First-principles data

| Compound | Space group | System | Method | Result |
|---|---|---|---|---|
| Cs₂RbInP₂ | Ibam, orthorhombic | C substituting for P (CP), Δμ at the growth limit of lowest defect ΔHf | r²SCAN+rVV10 with HSE06 band edges | ΔEf(q = +3) with the Fermi energy at the VBM 2.63 eV; ΔEf(q = +2) with the Fermi energy at the VBM 2.40 eV; ΔEf(q = +1) with the Fermi energy at the VBM 2.79 eV; ΔEf(q = 0) with the Fermi energy at the VBM 3.51 eV; ΔEf(q = -1) with the Fermi energy at the VBM 5.22 eV |
| Y₂GaTe | Cmcm, orthorhombic | (010) slab, Te-terminated, with Y beneath | r²SCAN+rVV10 | Δz of surface Te (positive away from the slab center) 0.10 Å |